Calculations on an O atom (bonded to H and C) of intact adsorbed HCOOH on clean Ru(0001) (areal coverage of 0.99 per square nanometer) with r²SCAN on r²SCAN+rVV10 geometries (remark: at best metastable, as a reacted form is lower) yield a ground-state Bader charge of O of -1.21 e, an O Bader charge (core-hole state, incl. hole charge) of -0.79 e and a number of electrons gained by the adsorbate on core-hole formation from Bader analysis, which overestimates the charge transfer of 0.69.

With transition-state theory on HSE06-D3(BJ)//r²SCAN+rVV10, we obtain for the reaction C2H3O2* + H2 → AcOH + H* at a full inhibitor layer of acetic acid (bound by AcOH + OH* → C2H3O2* + H2O; 0.7 per nm²) on methylated amorphous SiO2 (a model of SiOCH), with 2.8 Si-CH3 and 1.4 OH per nm² (1.45 nm² cell, gas at 10 Pa) (remark: r2SCAN+rVV10 missed its lab check on layers' densities and losses; one patch of a glass that a learned potential made; the slab may have a lower form) a log10 of the net rate per site in s⁻¹ at 150 °C, ignoring competing reactions of -15.0, a log10 of the net rate per site in s⁻¹ at 250 °C, ignoring competing reactions of -11.7, a log10 of the net rate per site in s⁻¹ at 350 °C, ignoring competing reactions of -9.5 and a log10 of the net rate per site in s⁻¹ at 450 °C, ignoring competing reactions of -7.9.

Calculations on low-density amorphous InGaZnO4 (mass density 5.24 g/cm³) containing an H_i defect (mean value for oxygen positions surrounded by 1 In, 1 Ga and 2 Zn) with DFT (r2SCAN) (remark: a learned potential made the glass; not checked against measurements) yield a ΔE vs the average O site for the +1 charge state of 0.03 eV.

With r²SCAN on r²SCAN+rVV10 geometries, we obtain for an In atom (in CH5InN; bonded to N and C, and to 3 N of the surface) of the adsorbed product of the step N-InMe2* + NH3 → N-InMe(NH2)* + CH4 (earlier: InMe3 binds at N-H and loses Me as CH4) on β-Si3N4(0001) slab terminated by 6.0 NH2 and 6.0 NH per square nanometer of surface (areal coverage of 0.67 per square nanometer) (remark: the product may have lower forms) a ground-state Bader charge of In of 1.57 e, an In Bader charge (core-hole state, incl. hole charge) of 1.95 e and a number of electrons gained by the adsorbate on core-hole formation from Bader analysis, which overestimates the charge transfer of 0.35.

Calculations on the gas-phase DEA reaction RhOBr + e⁻ → RhBr + O⁻ with CCSD(T)//ωB97X-D3(BJ) (remark: not checked against measurements; some of this molecule's thresholds have a large triples correction) yield a thermochemical threshold at 0 K of 2.52 eV.

With DFT (r2SCAN), we obtain for an extra La atom in amorphous LaAlO3 (charge +2, Fermi level at mid-gap, mean over cells' lowest sites) (remark: not checked against measurements; a learned potential made the glass; charge or spin leaves the guest in some cells) an E_sol (ref. bulk La) of -2.85 eV and a solution energy relative to a free lanthanum atom of -6.78 eV.

With B3LYP-D4/C-PCM with no outer waters, we obtain for aqueous [In(C6H8N3O2)(H2O)3]²⁺ (octahedral, singlet, ligand bound by 1 amine N, 1 carboxyl O and 1 ring N, protonated at ring N; ligand, in any protonation state: L-histidinate) an In-O(carboxy) bond length of 2.186 Å, a r(In–N_ring) of 2.202 Å, an indium–amine nitrogen bond length of 2.241 Å, a shortest In–OH2 bond length of 2.217 Å and a length of the longest indium–water bond of 2.237 Å.

With r²SCAN+rVV10, we obtain for Ge-alloyed anatase TiO2 with 7 Ge on the Ti sublattice per 8 formula units (one SQS supercell relaxed to zero stress, P-42m symmetry) (remark: not checked against measurements) a relative contribution of O orbitals to the VB edge of 0.97, a normalized projection of the CBM onto Ge atoms of 0.58 and a normalized projection of the CBM onto O atoms of 0.40.

Calculations on an extra H atom in amorphous W2N (in one cell, at the most stable site, with nearby atoms W 1.85, W 1.88, W 1.94 Å away, without zero-point energy) with PBEsol on rescaled r²SCAN geometries (remark: not checked against measurements; the glass itself settled at a site, which makes this unsure; a learned potential made the glass) yield a solution energy per atom at the energetically most favourable site, relative to H2(g) of -0.25 eV.

Calculations on an As atom (bonded to 3 H, and to Hf of the surface) of intact adsorbed AsH3 on hydroxylated monoclinic HfO2(-111), with 2.3 terminal OH and 2.3 bridging OH per nm² (coverage 0.76 per nm²) with HSE06 ΔSCF on r²SCAN+rVV10 geometries (remark: its lab check passed, but had no case like this; its calibration, in a metal, may not carry over) yield a BE(As 3d5/2) relative to E_vac of the surface prior to adsorption (single-line experimental calibration) of 48.20 eV.

With transition-state theory on rev-vdW-DF2//r²SCAN+rVV10, we obtain for the reaction HfCl4 → HfCl3* + Cl* at a full inhibitor layer of aniline (bound by aniline → C6H6N* + ½ H2; 2.6 per nm²) on bare Mo(110) (1.54 nm² cell, gas at 10 Pa) (remark: not checked against measurements; an unconfirmed saddle; the inhibitors move aside, over an unknown barrier; with estimated vibrations) an Arrhenius activation energy referenced to the adsorbed state at 250 °C of 1.02 eV, a log10 of the forward rate constant from the adsorbed state (s⁻¹) at 250 °C of 3.3, a decadic logarithm of the reverse reaction rate constant, k in s⁻¹, at 250 °C of 5.4 and a log10 of forward reaction events per site per second at 250 °C, disregarding the reverse reaction of -5.6.

With RPBE ΔSCF on r²SCAN+rVV10 geometries, we obtain for a surface Rh atom (bonded to 9 Rh, and to Si of the adsorbate; level with the adsorbate-free surface's top heavy atom) beside intact adsorbed SiH(NMe2)3 on bare Rh(111) (coverage 1.01 per nm²) (remark: its lab check passed, but had no case like this; partly dissociated, with a bond stretched by over 18%; at best metastable, as a reacted form is lower) an EB(Rh 3d5/2) (EF = 0, calibrated to one experimental line) of 307.04 eV and a Rh 3d5/2 core-level shift with respect to the substrate line of -0.18 eV.

Calculations on an O-site vacancy in hafnon (HfSiO4) (charge 0, atom: Si with 3 O at 1.68 Å, 1.4 Å from the defect) with DFT (r2SCAN) (remark: the vacancy's electrons may be shared out unevenly) yield a ground-state Bader charge of Si of 1.89 e and a Δq_Bader(Si) relative to the pristine bulk of -1.30 e.

With HSEsol, we obtain for a silicon–germanium divacancy in zinc-blende Si0.5Ge0.5 (chemically ordered alloy, most stable configuration at every charge state) (remark: the spin is unsure; not checked against measurements) a defect relaxation volume in charge state -1 at EF = E_VBM of -36.6 Å3, a relaxation volume in charge state -1 with the Fermi level at the conduction band minimum of -33.9 Å3, a minimum dE_f/dε over defect orientations for biaxial tensile strain in the (001) plane, q = -1, EF at the VBM of 135 meV/%, an upper bound over defect orientations of the formation energy change per unit tensile biaxial strain in the (001) plane, charge -1, Fermi level at VBM of 375 meV/%, a strain derivative of the defect formation energy for uniaxial stress along [110] (tensile strain positive), charge state -1, EF at the VBM, minimum over defect orientations of 32 meV/% and a formation energy change per unit tensile strain under [110] uniaxial stress, highest value over orientations, q = -1, EF at the valence band maximum of 327 meV/%.

With DFT (PBEsol), we obtain for the rutile modification of TiO2 ((101) film at +2% biaxial strain, space group P1, the ideal rutile cell's axes, single domain at 0 K and fixed strain) (remark: the same calculation in r2SCAN+rVV10 missed its lab check; seems to include a switch that may be irreversible; r2SCAN+rVV10 missed a lab check of how strain shifts anatase's soft mode; undoped rutile TiO2 comes out much too soft) a polarisation response to a 1 MV/cm field normal to the film, in the more polarisable sense of 37.73 μC/cm2 and an energy stored per unit volume at a through-thickness field of 1 MV/cm of the softer polarity of 14.53 J/cm³.

Calculations on substitutional N in Si (total magnetic moment 1 μB for q = 0 and 0 μB for q = -1) with DD-r²SCAN (remark: such values missed their lab check) yield a vertical transition energy for radiative electron capture, initial charge state 0 of 0.06 eV, a vertical absorption energy for exciting an electron from the defect at charge -1 to the conduction band of 0.46 eV, a classical (Franck-Condon) emission energy for radiative hole capture at charge -1 of 0.69 eV and a vertical photoionisation energy for hole release from charge state 0 of 1.09 eV.

Calculations on Zn on In's site next to a vacancy of In in bixbyite In2O3 (Ia-3) (charge -1, spin 1/2, on the In site with 6 O at a mean 2.18 Å and the In site with 6 O at a mean 2.19 Å, about C1 symmetry, nucleus: O with 1 Zn at 2.13 Å and 3 In at 2.17 to 2.20 Å, 2.88 Å from the atom with the most spin) with hybrid DFT (HSE06) (remark: the sign means little, as η is near 1) yield a ¹⁷O NQCC of 0.82 MHz and an asymmetry parameter η of 0.91.

Calculations on Al2O3 (#167) (corundum-type, under pure shear stress along [01-1-1] on (01-12)) with RPBE (remark: the same calculation in r2SCAN missed its lab check) yield a theoretical strength in shear τth (first local maximum of the Cauchy stress) of 32.1 GPa.

With DFT (r2SCAN), we obtain for an O vacancy (charge +1; the missing O was bonded to 4 In; nearest metals In at 1.7 Å, In at 2.4 Å, In at 2.5 Å, In at 2.8 Å and Zn at 3.6 Å) in amorphous In-Zn mixed oxide with a molar In-to-Zn ratio of 2:1 (remark: not checked against measurements; a learned potential made the glass; it may ionize in a larger cell; this form is never the stable one in HSE06) a root-mean-square width of the entire electron spin resonance spectrum arising from indium, gallium and hydrogen hyperfine interactions of 371.3 mT, a root-mean-square width of the entire electron spin resonance spectrum arising from indium, gallium and hydrogen hyperfine interactions (neglecting the nucleus that broadens it most) of 19.5 mT and a spin participation ratio (as a fraction of a cell of about 170 atoms) of 0.044.

With ωB97M-V//ωB97X-D3(BJ), we obtain for the gas-phase dissociation LuMe → Lu + CH3 (remark: not checked against measurements; an atom's spin-orbit lowering may be too small) a bond dissociation energy D_0 of 3.19 eV.

With PW6B95-D3(BJ)//ωB97X-D3(BJ), we obtain for the gas-phase silylation Hf(CH3O)4 + Si2H6 → Hf(CH3O)3(SiH3) + SiH3OCH3 (remark: not checked against measurements) a H(TS) − H(separated reactants) at 298 K on the singlet (S = 0) surface of 70.1 kJ mol⁻¹.

Calculations on the etch reaction CoCl2(s) + 2 CO(g) → CoCl2(CO)2(g) of CoCl2(s) (R-3m) with rev-vdW-DF2//r²SCAN+rVV10 (remark: only r2SCAN+rVV10 has a lab check's verdict; another spin state is close in energy) yield an overall reaction energy per removed atom of -0.44 eV.

Calculations on the reaction Hf(NMe2)4 → C8H23HfN4* + H* (by C-H scission, on the surface's metal atoms; Hf(NMe2)4 = tetrakis(dimethylamido)hafnium) on tungsten (110) surface with an ordered (2×1) oxygen adlayer in three-fold hollows at half-monolayer coverage (A = 1.13 nm² per cell) with optB88-vdW//r²SCAN+rVV10 (remark: r2SCAN+rVV10 missed its lab check on barriers; the adsorbed molecule has a nearly broken bond) yield a surface reaction barrier starting from the adsorbed state of 0.54 eV.

With r²SCAN+rVV10, we obtain for the reaction BuSH → SBu* + H* (by S-H scission; BuSH = butanethiol) on clean C54-TiSi2(001) (A = 1.57 nm² per cell) (remark: the slab has a lower form) a Bader charge of the reacting Ti atom at the transition state of 1.33 e, a Bader charge of the reacting S atom at the transition state of -0.35 e and a Bader charge of the reacting H atom at the transition state of -0.05 e.

With scalar-relativistic LDA, we obtain for a two-atom system of uncharged Si and Hf in free space (lowest state found, referenced to the free atoms) (remark: not checked against measurements; lacks spin-orbit coupling, which matters here) a pair potential V(r) at r = 0.9 Å of 179.8 eV, a pair potential V(r) at r = 1 Å of 114.3 eV, a pair potential V(r) at r = 1.1 Å of 72.43 eV, a pair potential V(r) at r = 1.2 Å of 45.59 eV, a pair potential V(r) at r = 1.3 Å of 28.47 eV and a pair potential V(r) at r = 1.4 Å of 17.40 eV.

Calculations on a two-atom system of uncharged Be and Zr in free space (lowest-energy state found, zero impact parameter, as a function of c.m. collision energy) with scalar-relativistic LDA (remark: not checked against measurements) yield a r_min(E = 1000 eV) of 0.3486 Å and a r_min(E = 3000 eV) of 0.2058 Å.

Calculations on a freestanding 1.1-nm-thick (100)-oriented thin film of CoSi (#198) (thickness 20 atomic layers, each face terminated by Co and Si and cut 0.87 Å above the subsurface Co/Si layer, ordered H adatoms on the top face only, areal density 5.2 nm⁻²) with DFT (r2SCAN) (remark: not checked against measurements; magnetic here, unlike the bulk, perhaps spuriously) yield an E_ads per H atom (vs. ½ H2, negative = exothermic, ZPE excluded) of -0.34 eV.

Calculations on the Hf adatom on the mixed Al/Hf-terminated HfAl(001) surface (CrB structure) (ideal truncation of the bulk crystal) with r²SCAN + transition-state theory with r²SCAN vibrations (remark: this method missed its lab check on pure metals' adatoms; its lowest form is Hf on Al's site plus Al adatom; a lower path may exist; uses lower magnetic states in which it wasn't relaxed; this ideal face wouldn't be stable in equilibrium) yield a base-10 logarithm of the defect diffusion coefficient (cm²/s) across [100] at 300 °C of -22.3.

With HSE06 on r²SCAN+rVV10 geometries, we obtain for wurtzite GaN doped with 8.33% La on the cation sites ((0001) layer under equibiaxial strain of +2%, one Ga44La4N48 special quasi-random cell, domain-wall-free polarity inversion through the h-BN-like layered structure) (remark: not checked against measurements) a barrier height for polarization switching of 433.7 meV per formula unit.

Calculations on a surface Ir atom (bonded to 9 Ir, and to C of the adsorbate; 0.1 Å above the adsorbate-free surface's top heavy atom) beside intact adsorbed CF3COOH on clean Ir(111) (areal coverage of 0.98 per square nanometer) with r²SCAN on r²SCAN+rVV10 geometries yield a ground-state Bader charge of Ir of 0.03 e and an Ir Bader charge (core-hole state, incl. hole charge) of -0.13 e.

With r²SCAN-D4//ωB97X-D3(BJ), we obtain for the gas-phase EI fragmentation CoFCl + e⁻ → [CoCl]⁺ + F + 2e⁻ (remark: not checked against measurements) a thermochemical threshold at 0 K of 13.76 eV.

With DFT (PBEsol), we obtain for a Ta dopant on a Ni site in B2 NiAl (#221) (remark: not checked against measurements) a principal value of the isotropic elastic dipole tensor, P (positive = expansive) of 12.9 eV.